Computed values

According to hybrid DFT (HSE06), ordered Hg0.8Zn0.2S0.4Te0.6 (R3m, No. 160) has a calculated band gap of 0.0 eV.
At the PET-MAD-S 1.6 (machine-learned potential) level, Ca2ZnNSb (P4/mmm, No. 123) shows an average volume per atom of 20 A^3/atom.
According to r2SCAN+D3(BJ), Na2CsNbO4 (I-42m, No. 121) has a lowest zone-center optical phonon frequency (negative if imaginary) of 91.84 cm⁻¹, a mean high-frequency relative permittivity of 2.861, a long-wavelength index of refraction (isotropic average) of 1.691 and a birefringence (ne − no) of 0.018.
According to v2-sregTM, PtTiTe3S (P3m1, No. 156) has an electronic density of states near the Fermi level (within about 0.2 eV) of 0.612 states/eV per atom, a spin polarization around the Fermi energy of 57.04 % and a largest atomic spin magnetic moment of 0.218 Bohr magnetons.
At the DFT (r2SCAN) level, Mg3Zn4O7 (R3m, No. 160) (biaxially strained by +1% in the (0001) plane) shows an ε(0) of 8.
At the EAM (force field) level, TiCoAl2 (P4/mmm, No. 123) shows an elastic constant C44 of 57.04 GPa, a Poisson's ratio (Voigt–Reuss–Hill average) of 0.331, a polycrystalline longitudinal sound velocity of 6.170 km s⁻¹, a transverse elastic wave velocity in the polycrystal of 3.104 km s⁻¹ and a Debye temperature from elastic wave velocities of 417.1 K.
At the PET-OMat-S (machine-learned potential) level, Pt7Ga (Fm-3m) shows a bulk modulus K of 225 GPa.
At the DFT (r2SCAN) level, Ba2LuPdO6 (Fm-3m, No. 225) shows a calculated band gap of 0.0 eV.